crystal & space group & theory & remark & result \\
\hline
orthorhombic Rb₂Pt₃S₄ & Fmmm, No. 69 & r2SCAN meta-GGA & - & crystallographic density Dx 6.42 g/cm3; formation energy with respect to competing phases -2 meV per atom; cohesive energy (E_coh) 4.23 eV/atom \\
monoclinic CsCdAlSe₃ & C2, No. 5 & HSE06 hybrid DFT & - & calculated smallest direct band-gap energy Eg,dir 3.03 eV \\
hollandite-type RbCr₄O₈ & - & r2SCAN meta-GGA & - & net magnetization 0.69 μB per atom \\
trigonal TaSeS & P3̄m1, No. 164 & r²SCAN+rVV10 & the magnetic order is undecided & net magnetization 0.25 μB per atom \\